Computed values

Formula; Space group; Case; Theory; Result
tetragonal SbB₄N₅; I4̄; using the AlB₄N₅ cell parameters; DFT (PBEsol); "C11 -2424 GPa; C12 3362 GPa; C13 360.4 GPa; C33 678.6 GPa; C44 39.79 GPa"
CrIr3; Pm-3m; +0.75% shear strain between [110] and [001]; DFT (PBEsol); net magnetization 0.28 Bohr magnetons per atom
monoclinic Bi₄SnTe₄; C2/m; -; DFT (r2SCAN); atomic volume 35.7 Å³ per atom
tetragonal Mg₆CdAl; P4/mmm; -; OFR2; density of states within about 0.2 eV of the Fermi energy 0.382 states/eV per atom